When the band of the bend of GeH bonded to Ge and two Si (2 modes per cell) at the reacting site after the step SiH2Cl2(g) → SiHCl2* + H* (at the two atoms of one dimer (bare Ge and bare Ge)) on clean Si(001)-2×1 (2.4 nm² cell) is calculated with PBEsol (remark: the product may have lower forms), the intensity-weighted band centre (harmonic) is 533 cm⁻¹.
When an O atom (bonded to 3 In; 1.78 Å from the defect) at interstitial H (charge +1; as a hydroxyl; nearest metals In at 2.5 Å, In at 2.6 Å, In at 2.8 Å, In at 2.9 Å and In at 2.9 Å) in amorphous indium-gallium oxide (3:1 In:Ga) is calculated with r2SCAN (remark: such values missed their lab check; a learned potential made the glass), the NQCC C_Q for ¹⁷O is 3.40 MHz and the quadrupole asymmetry parameter η is 0.28.
We ran HSE06 on r2SCAN geometries on a Ga atom (bonded to 4 O at 1.85 to 2.00 Å) in amorphous In-Ga-Zn-O (In:Ga:Zn = 1:3:2) (non-defective cell, melt-quench realization 2) (remark: such values missed their lab check; a learned potential made the glass) and found that its C_Q(⁷¹Ga) is 23.9 MHz.
When gallium-doped wurtzite Al$_{0.83}$Sc$_{0.17}$N (50% of cation sites) (zero external stress, random alloy modelled by one Ga$_{24}$Al$_{16}$Sc$_{8}$N$_{48}$ SQS) is calculated with HSE06 (remark: not checked against measurements), the a lattice parameter is 3.215 Å and the lattice constant c is 5.131 Å.
We ran scalar-relativistic r2SCAN on an isolated pair of neutral V and Nb atoms (lowest electronic state found, spin-unrestricted) and found that its expectation value of S² at a separation of 1.2 Å is 0.00, its expectation value of S² at a separation of 1.3 Å is 0.00, its expectation value of S² at a separation of 1.4 Å is 0.00, its expectation value of S² at a separation of 1.5 Å is 2.00, its expectation value of S² at a separation of 1.6 Å is 2.01 and its expectation value of S² at a separation of 1.8 Å is 1.22.
When a free pair of neutral sulfur and tellurium atoms (lowest electronic state found, classical scattering, repulsive part of the potential, vs. center-of-mass energy) is calculated with scalar-relativistic r2SCAN (remark: not checked against measurements), the transport cross section at 100 eV is 4.45 Å², the transport cross section at 300 eV is 2.63 Å² and the transport cross section at 1000 eV is 1.35 Å².
When Rh(211) slab with a NH adsorbate layer (surface cell area 1.07 nm²) is calculated with RPBE//rev-vdW-DF2, the average formation energy per adsorbate at a coverage of 13.1 nm⁻², relative to gas-phase NH$_{3}$ and H$_{2}$ is 1.04 eV, the average formation energy per adsorbate at a coverage of 15.0 nm⁻², relative to gas-phase NH$_{3}$ and H$_{2}$ is 1.13 eV and the average formation energy per adsorbate at a coverage of 16.9 nm⁻², relative to gas-phase NH$_{3}$ and H$_{2}$ is 1.27 eV.
We ran r2SCAN+rVV10 on an inhibitor layer of aniline (bound by aniline → C6H6N* + H*) on bare amorphous HfO2 (1.19 nm² cell) (remark: this method missed its lab check on layers' densities and losses; one patch of a glass that a learned potential made) and found that its maximum coverage before sites run out or added molecules gain over 0.5 eV less than the first is 1.7 molecules per nm².
When w-AlN with 25% B on the cation sublattice, ordered as complete columns parallel to c (unstressed, Al$_{36}$B$_{12}$N$_{48}$ simulation cell, polarization switching of 48 f.u. along the lowest unconstrained path identified) is calculated with HSE06 on r2SCAN+rVV10 geometries, the calculated band gap E$_{g}$ (at the transition state) is 5.0 eV.
When an unsupported (100) film with a thickness of 5.01 nm, made of Cu (Fm$\bar{3}$m, No. 225) (28 monolayers, 300 K, transport along [011]) is calculated with RPBE on rescaled r2SCAN geometries (remark: not checked against measurements), the Sharvin conductance per unit width with E$_{F}$ shifted by -0.2 eV is 71.5 G₀/nm, the Sharvin conductance per unit width with E$_{F}$ shifted by -0.1 eV is 72.5 G₀/nm, the Sharvin conductance per unit width with E$_{F}$ shifted by +0.1 eV is 74.3 G₀/nm and the Sharvin conductance per unit width with E$_{F}$ shifted by +0.2 eV is 75.2 G₀/nm.
We ran harmonic transition-state theory on r2SCAN+rVV10//rev-vdW-DF2 on the dissociation of adsorbed CH$_{3}$F into adsorbed CH$_{3}$ and F on the Co/Si-terminated CoSi(100) surface (remark: the same calculation in rev-vdW-DF2 missed its lab check on barriers; the slab's lower magnetic state isn't used) and found that its log10 of the forward rate coefficient in s⁻¹ at 200 °C is 2.7, its log10 of the forward rate coefficient in s⁻¹ at 300 °C is 4.2, its log10 of the forward rate coefficient in s⁻¹ at 400 °C is 5.3, its log10 of the backward rate constant in site⁻¹ s⁻¹ at 300 °C and unit coverages is -11.7 and its log10 of the reactive uptake coefficient per gas-surface collision at T = 300 °C is -6.7.
When an unsupported (11$\bar{2}$0) film with a thickness of 0.27 nm, made of Ru (P6$_{3}$/mmc, No. 194) (2 monolayers, 300 K, transport along [0001]) is calculated with PBEsol + non-self-consistent spin-orbit coupling on rescaled r2SCAN geometries (remark: not checked against measurements; functionals differ widely on its moments), the conductance per unit width in the ballistic limit is 3.86 G₀/nm, the Sharvin conductance per unit cross section G$_{Sh}$/A is 1.11 ×10¹⁵ S/m², the ballistic conductance per area normalized to the bulk value is 0.669 and the CRTA conductivity divided by the bulk value at identical τ is 0.219.